According to r2SCAN+rVV10, a bilayer of GaSe-type GaInTe2 (Te-Ga-In-Te from the bottom) on GaSe-type GaInTe2 (Te-In-Ga-Te from the bottom) with its upper layer shifted 5/12 of the cell's long diagonal from AbbA AbbA stacking (sites lettered from the bottom, anions in capitals, AbbA BccB is at 1/3) (remark: not checked against measurements) has an energy relative to AbbA BccB stacking of 12.05 meV per unit cell, an interlayer spacing between the facing atomic planes of 3.564 Å and an electrostatic potential step (vacuum above minus below) of -31.5 mV.
At the HSE06 level, an iridium atom occupying a gallium lattice site (Ir(Ga)) in hexagonal gallium(III) nitride (charge +1, spin 1/2, about Cs symmetry, nucleus: N with 3 Ga at 1.94 to 1.99 Å and 1 Ir at 1.99 Å, 1.99 Å from the atom with the most spin, mean of 2 alike) shows an isotropic ¹⁴N hyperfine coupling a of 16.5 MHz, an axial ¹⁴N hyperfine coupling b (A∥ = a + 2b) of 6.62 MHz, a quadrupole coupling eQVzz/h of ¹⁴N of 1.16 MHz, a field-gradient asymmetry η of 0.29, a net spin on the atom (in its Voronoi cell) of 0.120 electrons and a net s spin on the atom (in its PAW sphere) of 0.006 electrons.
According to HSE06, an N vacancy near the interface of SiO2 on Si3N4 (model 2) (4.9 Å from interface 2 in a-Si3N4, coordinated by 3 Si) (remark: one site in one model; its rebonding leaves an atom further out short of a bond; this method missed its lab check) has a transition level above valence band of amorphous Si3N4 (+3/+1) of 1.29 eV, a transition level below conduction band of amorphous Si3N4 (+3/+1) of 3.15 eV, a transition level above valence band of amorphous SiO2 (+3/+1) of 3.91 eV and a transition level below conduction band of amorphous SiO2 (+3/+1) of 3.57 eV.
At the RPBE on r2SCAN geometries level, a rhodium atom occupying a nitrogen lattice site (Rh(N)) in molybdenum mononitride (MoN) in Pnma (chemical potentials bounded by the elemental phases or spontaneous vacancy formation, competing compounds not considered) (remark: not checked against measurements; the perfect host can distort, which makes this less sure) shows a solution energy (Mo-rich, Rh from bulk Rh) of 4.57 eV and a solution energy (N-rich, Rh from bulk Rh) of 5.01 eV.
According to HSE06-D3(BJ)//r2SCAN+rVV10, the reaction C(CH3)3* → H* + CH2C(CH3)2(g) (β-hydride elimination; the group's β H atom goes to the As atom that bore the alkyl) at the two atoms of one dimer (As-C(CH3)3 and bare As) on otherwise pristine GaAs(001)-(2×4)β2 (top-layer dimer, 2.55 nm² cell) (remark: not checked against measurements; other bonds change too; the surface rearranged as it relaxed) has a reaction energy (to the separated products) of 1.63 eV, a reaction energy (to the adsorbed products, before desorption) of 1.24 eV and a desorption energy of the gaseous product of 0.39 eV.
At the RPBE on r2SCAN geometries level, the recoil ejection of Si from the surface of 4H-SiC(000-1) with one H on each top C atom (0.98 nm² slab at 0 K, Si launched along the outward normal from 1.70 Å below the top atom, 4 bonds to substrate C) (remark: not checked against measurements) shows a frozen-atom removal energy (to take neutral Si far away with every atom frozen) of 12.48 eV.
According to RPBE//rev-vdW-DF2, the reaction MoCp2Cl2(g) + 1/2 Si2H6(g) → Mo(s) + 2 CpH(g) + SiCl2(g) + 1/2 H2(g) (remark: this method missed its lab check, putting depositions too far uphill) has an electronic reaction energy of 0.30 eV, a reaction free energy with each gas at 1 bar (200 °C) of -1.34 eV, a reaction free energy with each gas at 1 bar (300 °C) of -1.67 eV and a reaction free energy with each gas at 1 bar (400 °C) of -1.99 eV.
At the r2SCAN+rVV10 on r2SCAN geometries level, (100) cleavage through a layer of substitutional Cu on Ti sites in titanium mononitride (TiN) in Fm-3m (Cu at 2.79 atoms per nm² = 1 per 4 primitive cells of the plane, no net charge, fracture between atomic planes spaced 2.12 Å, Ti+N-terminated on both sides) (remark: not checked against measurements) shows a change in the rigid work of separation per Cu atom (from the pure crystal's) of -0.51 eV, a peak traction (in rigid separation, estimated at r2SCAN's peak opening) of 31.1 GPa and a relative change in the peak traction (from the pure crystal's, estimated at r2SCAN's peak opening) of -8.5 %.
At the RPBE//r2SCAN+rVV10 level, the reaction O-H* + MgCp2 → O-Mg(C5H5)* + CpH (first ligand exchange) on hydroxylated bixbyite In2O3(111), with 3.4 bridging OH per nm² (1.78 nm² cell) (remark: not checked against measurements) shows an adsorption energy before reaction (negative if bound) of 0.44 eV, a reaction energy (from the separated reactants to the separated products) of -0.69 eV, a reaction energy (from the separated reactants to the adsorbed products, before desorption) of -0.49 eV and a desorption energy of the gaseous product of -0.20 eV.
According to r2SCAN, a Zn atom (bonded to 4 O; 2.68 Å from the defect) at an O vacancy with one H 3.6 Å away (charge -1; as H on metal; the missing O was bonded to 2 In and 2 Zn; the metals nearest to the vacant site are In at 1.8 Å, In at 2.1 Å, Zn at 2.3 Å, Zn at 2.4 Å and In at 3.5 Å) in amorphous indium gallium zinc oxide with an atomic ratio of In:Ga:Zn = 1:1:4 (remark: not checked against measurements; a learned potential made the glass; it may ionize in a larger cell; metals trap two of the electrons, and in HSE06 such forms are almost never as stable as charge +1; without the cell's charged background, about 0.2 eV higher per unit of positive charge; with the core hole its sign may differ) has an initial-state Zn 1s binding-energy shift (relative to its element's mean in the defect-free film) of -0.15 eV and an initial-state Zn 1s binding-energy shift (relative to the same atom without the defect) of -0.09 eV.
At the transition-state theory on r2SCAN+rVV10 level, the reaction O-SiMe2(OMe)* + H2O → O-SiMe2(OH)* + MeOH (co-reactant's ligand exchange; following O-H* + SiMe2(OMe)2 → O-SiMe2(OMe)* + MeOH; the grafted Si is bonded to one O of the surface) on (101) surface of α-cristobalite SiO2 with 4.9 Q³ silanols per nm² (cell area 1.63 nm²) (remark: this method missed its lab check on barriers; a higher saddle may lie on the way) shows a log10 of the rate constant of crossing the barrier in s⁻¹ (from the adsorbed state, 300 °C) of 1.5 and a log10 of the rate constant of crossing the barrier in s⁻¹ (from the adsorbed state, 400 °C) of 2.9.
According to transition-state theory with Eckart tunneling on ωB97M-V//ωB97X-D3(BJ), the gas-phase formation of TaH3I2 and SiH3I from TaH2I3 and SiH4 via ligand exchange (remark: not checked against measurements) has a log10 of the reaction probability per collision (100 °C, high-pressure limit) of -15.9, a log10 of the reaction probability per collision (200 °C, high-pressure limit) of -13.5, a log10 of the reaction probability per collision (300 °C, high-pressure limit) of -11.9 and a log10 of the reaction probability per collision (400 °C, high-pressure limit) of -10.7.
According to LAK on r2SCAN geometries, cubic SrTiO3 (Pm-3m) with Ce on 3.7% of the Ti sites (6.2×10²⁰ cm⁻³) (periodic array of neutral dopants, at the undoped r2SCAN lattice, no spin-orbit coupling) (remark: not checked against measurements) has a computed band gap of the undoped host of 2.488 eV.
At the r2SCAN level, an O atom (bonded to 1 In and 3 Zn; 2.81 Å from the defect) at interstitial H (charge -1; as a hydroxyl; nearest metals Zn at 2.5 Å, Zn at 2.7 Å, In at 2.8 Å, In at 2.8 Å and In at 2.9 Å) in amorphous In-Zn oxide (In:Zn = 5:1) (remark: not checked against measurements; a learned potential made the glass; it may ionize in a larger cell; metals trap two of the electrons, and in HSE06 such forms are almost never as stable as charge +1; without the cell's charged background, about 0.2 eV higher per unit of positive charge; with the core hole its sign may differ) shows an initial-state O 1s binding-energy shift (relative to its element's mean in the defect-free film) of 0.05 eV and an initial-state O 1s binding-energy shift (relative to the same atom without the defect) of -0.04 eV.
At the r2SCAN level, an O atom (bonded to 3 In; 3.73 Å from the defect) at an O vacancy holding one H (charge -1; as H on metal; the missing O was bonded to 3 In and 1 Zn; nearest metals In at 2.0 Å, In at 2.0 Å, Zn at 2.3 Å, In at 2.5 Å and In at 3.7 Å) in amorphous indium gallium zinc oxide with an atomic ratio of In:Ga:Zn = 5:1:3 (remark: not checked against measurements; a learned potential made the glass; it may ionize in a larger cell; metals trap two of the electrons, and in HSE06 such forms are almost never as stable as charge +1; without the cell's charged background, about 0.2 eV higher per unit of positive charge; with the core hole its sign may differ) shows an initial-state O 1s binding-energy shift (relative to its element's mean in the defect-free film) of -0.14 eV and an initial-state O 1s binding-energy shift (relative to the same atom without the defect) of 0.02 eV.
According to HSE06, Pb on Al's site in alpha-Al2O3 in R-3c (charge 0, spin 1/2, about C3 symmetry, nucleus: Al with 6 O at 1.88 to 1.96 Å, 2.96 Å from the atom with the most spin) has a quadrupole coupling eQVzz/h of ²⁷Al of 2.07 MHz, a field-gradient asymmetry η of 0.00 and a net spin on the atom (in its Voronoi cell) of -0.001 electrons.